Simulation summary

r²SCAN+rVV10 gives a free-standing (110) film of 6 cation layers cut from tetragonal (P42/nmc) ZrO2 (indexed on a 3.6 × 3.6 × 5.2 Å cell, at -3% biaxial strain, bare) (remark: not checked against measurements; it may have no barrier to the lower form; only metastable) an average Bader charge on the cations of cation plane 1, counting inwards from the surface (mean of the two sides) of 2.60 e, an average Bader charge on the cations of cation plane 2, counting inwards from the surface (mean of the two sides) of 2.68 e and an average Bader charge on the cations of cation plane 3, counting inwards from the surface (mean of the two sides) of 2.68 e.
r²SCAN+rVV10 gives a free-standing (112) slab of tetragonal (P42/nmc) Hf0.5Zr0.5O2 with 12 cation layers (indexed with a = 3.6 Å, b = 3.6 Å, c = 5.2 Å, alternating Hf/Zr layers, no adsorbates) (remark: not checked against measurements; it may have no barrier to the lower form; only metastable) an average Bader charge on the cations of cation plane 1, counting inwards from the surface (mean of the two sides) of 2.59 e, an average Bader charge on the cations of cation plane 2, counting inwards from the surface (mean of the two sides) of 2.64 e, an average Bader charge on the cations of cation plane 3, counting inwards from the surface (mean of the two sides) of 2.68 e, an average Bader charge on the cations of cation plane 4, counting inwards from the surface (mean of the two sides) of 2.67 e, an average Bader charge on the cations of cation plane 5, counting inwards from the surface (mean of the two sides) of 2.68 e and an average Bader charge on the cations of cation plane 6, counting inwards from the surface (mean of the two sides) of 2.68 e.